First-principles data

At the SCAN level, willemite-II Si3N4 (I-43d) (remark: doubtful: it includes the strain energy of another functional's geometry) shows an E − E(P63/m) of 98.71 meV/atom.
According to MACE-MPA-0 (machine-learned potential), Ge3N4 (I-43d, #220) has an E − E(P63/m) of 81.16 meV/atom.